crystal	space group	system	functional	remark	result
Co2 I1 Pr2	P6<sub>3</sub>/mmc, no. 194	-	GGA-PBE	-	formation energy -0.64 eV/atom
Bi1 S2 Sb1 Se1	-	freestanding sheet	LDA	doubtful	conduction band minimum below the vacuum level 5.63 eV
Cd2 Hg1 Mg1 Se4	Cm, no. 8	-	GGA-PBEsol	-	cell volume per atom 27.9 Å3/atom
C1 Hf4 N3	I4/mmm, no. 139	B atom occupying a N lattice site (B<sub>N</sub>) (site 2 of 2), 16.7% B doping	PBEsol+SOC	-	electronic density of states near the Fermi level (within about 0.4 eV) 0.235 states/eV per atom